crystal	space group	system	theory	average volume per atom [Å3/atom]
ordered Hf0.75Zr0.25N	C2/m	ε_[010] = +1.5%, uniaxial	r2SCAN meta-GGA	11.7